Q: What does transition-state theory on optB88-vdW//r2SCAN+rVV10 give for the reaction [C6H5S]* + Mo(CO)6 → [C6H5S]Mo(CO)5* + CO at a full inhibitor layer of benzenethiol (bound by PhSH → C6H5S* + ½ H2; 2.8 per nm²) on bare TiN(100) (1.78 nm² cell, gas at 10 Pa) (remark: not checked against measurements; an unconfirmed saddle; its electronic state is in doubt; the separated products may be too high; with estimated vibrations)?
A: The log10 of the net rate per site in s⁻¹, ignoring competing reactions (150 °C) is -7.9, the log10 of the net rate per site in s⁻¹, ignoring competing reactions (250 °C) is -6.8 and the log10 of the net rate per site in s⁻¹, ignoring competing reactions (350 °C) is -6.0.

Q: What does transition-state theory on rev-vdW-DF2//r2SCAN+rVV10 give for the reaction O-H* + Ru(tmm)(CO)3 → O-Ru(CO)3(tmm·H)* (Ru(tmm)(CO)3 = tricarbonyl(trimethylenemethane)ruthenium) at a full inhibitor layer of benzoic acid (bound by PhCOOH + OH* → C7H5O2* + H2O; 3.4 per nm²), less one molecule per cell, on amorphous SiO2 with 4.1×10¹⁴ OH/cm² (1.45 nm² cell, gas at 10 Pa) (remark: not checked against measurements; one patch of a glass that a learned potential made; the product can fall back, so it assumes a further step that takes 1 s; the slab has a lower form; with estimated vibrations)?
A: The log10 of the net rate per site in s⁻¹, ignoring competing reactions (150 °C) is -25.0, the log10 of the net rate per site in s⁻¹, ignoring competing reactions (250 °C) is -23.0 and the log10 of the net rate per site in s⁻¹, ignoring competing reactions (350 °C) is -21.6.

Q: What does transition-state theory on optB88-vdW//r2SCAN+rVV10 give for the reaction MoO2Cl2 → MoO2Cl(H)* + Cl* (addition of the surface's O-H to its oxo ligand, with what it took from the surface in brackets, in which further bonds part too) on aminated (001) facet of monoclinic HfO2 with bridge sites occupied by NH2 at 3.8 groups/nm² and OH at 3.8 groups/nm² (1.06 nm² cell, gas at 10 Pa) (remark: r2SCAN+rVV10 missed its lab check on sticking probabilities; a lower path may exist; other bonds change too; the product can fall back, so it assumes a further step that takes 1 s; the saddle may be that of another motion; the slab has a lower form; with estimated vibrations)?
A: The log10 of the net rate per site in s⁻¹, ignoring competing reactions (150 °C) is -1.4, the log10 of the net rate per site in s⁻¹, ignoring competing reactions (250 °C) is -1.2, the log10 of the net rate per site in s⁻¹, ignoring competing reactions (350 °C) is -2.1 and the log10 of the net rate per site in s⁻¹, ignoring competing reactions (450 °C) is -3.7.

Q: What does transition-state theory on optB88-vdW//r2SCAN+rVV10 give for the reaction MoF6 → MoF5* + F* on clean ruthenium (10-10) surface (0.92 nm² cell, gas at 10 Pa) (remark: r2SCAN+rVV10 missed its lab check on sticking probabilities; its electronic state is in doubt; r2SCAN+rVV10's magnetism here may be an artefact)?
A: The log10 of the net rate per site in s⁻¹, ignoring competing reactions (150 °C) is 4.2, the log10 of the net rate per site in s⁻¹, ignoring competing reactions (250 °C) is 4.2, the log10 of the net rate per site in s⁻¹, ignoring competing reactions (350 °C) is 4.1 and the log10 of the net rate per site in s⁻¹, ignoring competing reactions (450 °C) is 3.9.

Q: What does transition-state theory on optB88-vdW//r2SCAN+rVV10 give for the reaction MoCp2H2 → C10H11Mo* + H* (by C-H scission; MoCp2H2 = bis(cyclopentadienyl)dihydridomolybdenum) at a full inhibitor layer of butanethiol (bound by BuSH → C4H9S* + ½ H2; 6.1 per nm²), less one molecule per cell, on bare W(110) (1.48 nm² cell, gas at 10 Pa) (remark: not checked against measurements; an unconfirmed saddle; assumes that the H is carried off; the inhibitors move aside, over an unknown barrier; the reference layer relaxed to a lower form; with estimated vibrations)?
A: The log10 of the net rate per site in s⁻¹, ignoring competing reactions (150 °C) is -7.2, the log10 of the net rate per site in s⁻¹, ignoring competing reactions (250 °C) is -6.0 and the log10 of the net rate per site in s⁻¹, ignoring competing reactions (350 °C) is -5.1.

Task: estimate the transition-state theory on optB88-vdW//r2SCAN+rVV10 result for the reaction [C2H3O2]* + Ru(chd)(CO)3 → [C2H3O2]Ru(chd)(CO)2* + CO (Ru(chd)(CO)3 = tricarbonyl(1,3-cyclohexadiene)ruthenium) at a full inhibitor layer of acetic acid (bound by AcOH → C2H3O2* + ½ H2; 6.7 per nm²), less one molecule per cell, on bare Cu(111) (1.48 nm² cell, gas at 10 Pa) (remark: not checked against measurements; an unconfirmed saddle; with estimated vibrations).
Answer: log10 of the net rate per site in s⁻¹, ignoring competing reactions (150 °C) -16.5, log10 of the net rate per site in s⁻¹, ignoring competing reactions (250 °C) -13.7 and log10 of the net rate per site in s⁻¹, ignoring competing reactions (350 °C) -11.7

Q: What does transition-state theory on HSE06-D3(BJ)//r2SCAN+rVV10 give for the reaction O-[C3H9Si]* + MoO2Cl2 → O-MoOCl2(O[C3H9Si])* at a full inhibitor layer of (dimethylamino)trimethylsilane (bound by SiMe3(NMe2) + H* → SiC3H9* + C2H7N; 3.3 per nm²), less one molecule per cell, on Si0.5Ge0.5(100), with OH on each dimer's Si and H on its Ge, on alternate sides of the row (1.22 nm² cell, gas at 10 Pa) (remark: not checked against measurements; one random arrangement of the alloy; the product can fall back, so it assumes a further step that takes 1 s; with estimated vibrations)?
A: The log10 of the net rate per site in s⁻¹, ignoring competing reactions (250 °C) is -11.7, the log10 of the net rate per site in s⁻¹, ignoring competing reactions (400 °C) is -12.3 and the log10 of the net rate per site in s⁻¹, ignoring competing reactions (550 °C) is -12.7.

Task: estimate the transition-state theory on rev-vdW-DF2//r2SCAN+rVV10 result for the reaction O-H* + MoO2Cl2 → O-MoO2Cl* + HCl on GaN(0001), with OH on three in four of the top Ga atoms and H2O on the rest (1.05 nm² cell, gas at 10 Pa) (remark: this method missed its lab check on sticking probabilities; a lower path may exist; includes a rearrangement of the surface; other bonds change too; the polar slab has an unscreened field; the slab has a lower form).
Answer: log10 of the net rate per site in s⁻¹, ignoring competing reactions (150 °C) -0.5, log10 of the net rate per site in s⁻¹, ignoring competing reactions (250 °C) -1.0, log10 of the net rate per site in s⁻¹, ignoring competing reactions (350 °C) -1.3 and log10 of the net rate per site in s⁻¹, ignoring competing reactions (450 °C) -1.5

Q: What does transition-state theory on rev-vdW-DF2//r2SCAN+rVV10 give for the reaction O-[C3H9Si]* + MoCl5 → O-MoCl4* + [C3H9Si]Cl at a full inhibitor layer of (dimethylamino)trimethylsilane (bound by SiMe3(NMe2) + H* → SiC3H9* + C2H7N; 3.4 per nm²), less one molecule per cell, on Si(100)-(2×1), with one OH and one H on each dimer, and every OH on the same side of the row (1.18 nm² cell, gas at 10 Pa) (remark: not checked against measurements; an electron may have moved between the precursor and the surface; an unconfirmed saddle; its electronic state is in doubt; with estimated vibrations)?
A: The log10 of the net rate per site in s⁻¹, ignoring competing reactions (250 °C) is -11.4, the log10 of the net rate per site in s⁻¹, ignoring competing reactions (400 °C) is -9.1 and the log10 of the net rate per site in s⁻¹, ignoring competing reactions (550 °C) is -7.7.

Task: estimate the transition-state theory on optB88-vdW//r2SCAN+rVV10 result for the reaction [C4H9S]* + HfCl4 → Cl* + [C4H9S]HfCl3 at a full inhibitor layer of butanethiol (bound by BuSH → C4H9S* + ½ H2; 6.5 per nm²) on clean NiAl(110) (0.92 nm² cell, gas at 10 Pa) (remark: not checked against measurements; a higher saddle may lie on the way; an inhibitor lifts off the surface, over an unknown barrier; an unconfirmed saddle; the separated products may be too high; with estimated vibrations).
Answer: log10 of the net rate per site in s⁻¹, ignoring competing reactions (150 °C) -10.9, log10 of the net rate per site in s⁻¹, ignoring competing reactions (250 °C) -8.9 and log10 of the net rate per site in s⁻¹, ignoring competing reactions (350 °C) -7.4

Task: estimate the transition-state theory on rev-vdW-DF2//r2SCAN+rVV10 result for the reaction C2H5O* → C2H4O + H* at a full inhibitor layer of ethanol (bound by EtOH → C2H5O* + ½ H2; 5.4 per nm²) on bare Co(0001) (1.47 nm² cell) (remark: r2SCAN+rVV10 missed its lab check on layers' densities and losses; the loss may only thin the layer).
Answer: log10 of the net rate per site in s⁻¹, ignoring competing reactions (150 °C) 3.4, log10 of the net rate per site in s⁻¹, ignoring competing reactions (250 °C) 5.2, log10 of the net rate per site in s⁻¹, ignoring competing reactions (350 °C) 6.5 and log10 of the net rate per site in s⁻¹, ignoring competing reactions (450 °C) 7.4

Task: estimate the transition-state theory on rev-vdW-DF2//r2SCAN+rVV10 result for the reaction [C12H28NSi]* + MoCl5 → Cl* + [C12H28NSi]MoCl4* at a full inhibitor layer of (dimethylamino)dimethyl(octyl)silane (bound by SiMe2(nOct)(NMe2) → SiC12H28N* + ½ H2; 2.6 per nm²) on clean molybdenum (110) surface (1.54 nm² cell, gas at 10 Pa) (remark: not checked against measurements; each molecule is taken to wait as the bound ion; from a constrained structure, not a true saddle; the adsorbed precursor is ionized, so this holds only at about one per cell; the product can fall back, so it assumes a further step that takes 1 s; the top may be a constrained point on the way into the layer; with estimated vibrations).
Answer: log10 of the net rate per site in s⁻¹, ignoring competing reactions (250 °C) -8.7, log10 of the net rate per site in s⁻¹, ignoring competing reactions (400 °C) -7.0 and log10 of the net rate per site in s⁻¹, ignoring competing reactions (550 °C) -7.4